* SnO$_{2}$ glass, reaction Sn-O + CH3OH → Sn-OCH3 + H-O of one molecule with one Sn-O bond, local geometry of one site selected for a low transition state: Sn–O 1.92 Å, Sn–O–Sn 140°, 6 O nearest neighbours at the attacked Sn, 2 Sn at the leaving O: transition-state theory on r2SCAN+rVV10 (remark: not checked against measurements; a learned potential made the glass; other bonds change too; includes the molecule's move from another atom, where it may react more easily; rough, as the saddle's unstable mode wasn't resolved; the attacked bond doesn't fully break; no tunnelling or back reaction) log10 prefactor (s⁻¹, incl. ZPE term, 25 °C) 12.6, log10 prefactor (s⁻¹, incl. ZPE term, 400 °C) 12.8, log10 prefactor (s⁻¹, incl. ZPE term, 900 °C) 12.9
* amorphous SiO$_{2}$ containing one OH for every six silicon atoms (simulated as Si$_{36}$O$_{75}$H$_{6}$), reaction Si-O + CH3OH → Si-OCH3 + H-O of one molecule with one Si-O bond, one site picked for a low-lying product, d(Si–O) = 1.61 Å, ∠Si–O–Si = 141°, attacked Si bound to 4 O, leaving O to 2 Si: transition-state theory on r2SCAN+rVV10 (remark: not checked against measurements; the glass is a bond-switching model; no tunnelling or back reaction) log10 prefactor (s⁻¹, incl. ZPE term, 25 °C) 14.8, base-10 logarithm of the unimolecular rate constant in s⁻¹ for reaction of the pre-reactive complex at 400 °C 7.5, common logarithm of the rate per bond in s⁻¹ at sorption equilibrium with 1 bar of gas at 400 °C 0.2, log10 prefactor (s⁻¹, incl. ZPE term, 400 °C) 13.8, base-10 logarithm of the unimolecular rate constant in s⁻¹ for reaction of the pre-reactive complex at 900 °C 9.9, common logarithm of the rate per bond in s⁻¹ at sorption equilibrium with 1 bar of gas at 900 °C 2.0